Computed values

RhNb3(PO4)6 [R3]; r²SCAN+SOC (remark: The undoped crystal's own electrons and holes change the coefficient by 10 μV/K or more up to 10¹⁸ per cm³ at 900 K, and the second set's often at heavier doping and lower temperature too. Those values hang on the gap, and on giving electrons and holes the same relaxation time. r2SCAN usually makes a gap too narrow. HSE06 gives these bands a gap of 3.23 eV; The holes are so heavy that they may hop rather than move in bands, which the calculation assumes); undoped carriers of each sign (900 K) 2e+16 per cm³
TiNiGe [Pnma]; r2SCAN; rms displacement along one axis at 0 K (Ti) 0.042 Å; rms displacement along one axis at 0 K (Ni) 0.040 Å; rms displacement along one axis at 0 K (Ge) 0.036 Å
β-SrHfS3, electrons; r²SCAN+SOC; Seebeck coefficient at 600 K (doping 1e+18 per cm³) -640 μV/K; Seebeck coefficient at 600 K (doping 1e+19 per cm³) -443 μV/K; Seebeck coefficient at 600 K (doping 1e+20 per cm³) -254 μV/K; Seebeck coefficient at 600 K (doping 1e+21 per cm³) -87 μV/K
Cu2MoTe4 [I-42m]; r²SCAN and r²SCAN+rVV10; electronic permittivity 12.3; ionic permittivity 0.57; refractive index 3.50; birefringence 0.255; reflectance below the gap 0.309; electronic polarisability 36.4 Å³ per formula unit
ScInTe3 [Cmc2_1]; r²SCAN+rVV10 and r²SCAN; largest shear thickness coupling k2 0.6 %; largest clamped film e31f 0.26 C/m²; largest harvesting figure 0.4 GPa
TmAgS2 [I4_1md]; r2SCAN; strongest infrared line 147 cm-1; strongest infrared line's intensity 470 km/mol; total infrared intensity 1756 km/mol; highest polar longitudinal frequency 323 cm-1
GaGeAsSe [P3m1]; r²SCAN+SOC (remark: The undoped crystal's own electrons and holes change the coefficient by 10 μV/K or more up to 10¹⁸ per cm³ at 900 K, and the second set's often at heavier doping and lower temperature too. Those values hang on the gap, and on giving electrons and holes the same relaxation time. r2SCAN usually makes a gap too narrow. HSE06 gives these bands a gap of 1.10 eV); undoped Seebeck coefficient (a, 600 K) -552 μV/K; undoped Seebeck coefficient (a, 900 K) -406 μV/K; undoped Seebeck coefficient (c, 600 K) 335 μV/K; undoped Seebeck coefficient (c, 900 K) 242 μV/K
Na3MoO3F3 [R3]; r2SCAN (remark: signs depend on the cell's orientation); ions' part of the Pockels coefficient (r33) 1.86 pm/V; ions' part of the Pockels coefficient (r13) 0.53 pm/V; ions' part of the Pockels coefficient (r11) 0.51 pm/V; ions' part of the Pockels coefficient (r41) 0.28 pm/V; ions' part of the Pockels coefficient (r51) -0.16 pm/V; ions' part of the Pockels coefficient (r22) 0.10 pm/V